Calculated properties

Rh4Co6NiRu in P-1 was studied in DFT (LDA), where its density of states within about 0.4 eV of the Fermi level equals 1.506 states/eV per atom, its spin polarisation near the Fermi level equals -9.46 % and its largest spin moment on one atom equals 1.526 μB.